{"compound": "interstitial H at the coincidence interface of B20 CoSi(001) with N-terminated TiN(111)", "system": "one solute atom per 1.15 nm², matched at 6:15 surface cells, rotated by 0°, TiN strained by 1.5% and -2.4%", "method": "RPBE", "remark": "not checked against measurements; an idealized interface, with no sites tried inside the TiN; the host has moments that may be an artifact; the interface was relaxed in a higher electronic state", "segregation energy from an interstitial site in bulk CoSi (negative if bound) (most stable site) [eV]": -0.86}
{"compound": "interstitial N at the coincidence interface of B20 CoSi(001) with O-terminated α-quartz SiO2(0001)", "system": "lowest-energy interstitial site, 1 solute per 1.54 nm², 8:7 surface-cell coincidence, twist 0°, SiO2 strain 2.9% and 1.8%", "method": "r2SCAN", "remark": "not checked against measurements; an idealized interface, with no sites tried inside the SiO2; the partner has distorted; the host has moments that may be an artifact; the interface was relaxed in a higher electronic state", "segregation energy from an interstitial site in bulk CoSi (negative if bound) [eV]": -3.45}
{"compound": "interstitial O at the coincidence interface of B20 CoSi(001) with two sheets of graphene", "system": "interfacial area of 0.77 nm² per solute, 4:15 surface-cell matching, rotated 15°, strains of 0.8% and -3% applied to the graphene", "method": "RPBE+D4", "remark": "not checked against measurements; an idealized interface, with no sites tried inside the graphene; the interface was relaxed in a higher electronic state", "segregation energy from an interstitial site in bulk CoSi (negative if bound) (most stable site) [eV]": -4.04}
{"compound": "interstitial H at the coincidence interface of B20 CoSi(001) with Ti(0001)", "system": "one impurity atom per 1.15 nm² at the lowest-energy interstitial site, commensurate at 6:15 surface unit cells, relative rotation 0°, Ti slab under 3.4% and -0.5% strain", "method": "r2SCAN", "remark": "not checked against measurements; an idealized interface, with no sites tried inside the Ti; the partner has distorted; the host has moments that may be an artifact; the interface was relaxed in a higher electronic state", "segregation energy from an interstitial site in bulk CoSi (negative if bound) [eV]": -1.66}